Calculated properties

formula; symmetry; theory; remark; enthalpy of formation [eV atom⁻¹]
KNa2CaH5; Immm; PBEsol; -; -0.26
LaSi3Ge2; Imm2; vdW-DF-cx; doubtful: it includes the strain energy of another functional's geometry; -0.27
magnesium silver indium sulfide (Mg2AgInS4); Cm, monoclinic; PET-OMAD-S (machine-learned potential); -; -0.91
ordered ZnS0.75Se0.25; Pmn21, orthorhombic; r2SCAN; -; -0.95
scandium zirconium arsenide (Sc3ZrAs2); P-4m2, tetragonal; r2SCAN; -; -1.09
Sr2Ba2AsSbCl2; P2/m, monoclinic; PBEsol; -; -1.64
BiSn2SbTe5; R3m, rhombohedral; LDA; -; -0.18
ordered EuS0.25Te0.75; C2/m, monoclinic; r2SCAN; -; -2.08